First-principles data

crystal  symmetry  system  method  quadrupole coupling eQVzz/h of ⁶⁹Ga [MHz]  net spin on the atom (in its Voronoi cell) [electrons]
β-Ga2O3  C2/m  Nb on Ga's site, charge +1, spin 1/2, on the Ga site with 6 O at a mean 2.00 Å, about Cs symmetry, nucleus: Ga with 4 O at 1.82 to 1.90 Å, 3.38 Å from the atom with the most spin  DD-PBE0 on HSE06 geometries  21.4  0.001
wurtzite GaN  -  pair made of substitutional Mn on the Ga site and substitutional Ca on the Ga site, charge -1, spin 2, about Cs symmetry, nucleus: Ga with 4 N at 1.92 to 1.96 Å, 3.21 Å from the atom with the most spin, mean of 2 alike  PBEsol on HSE06 geometries  -4.47  0.016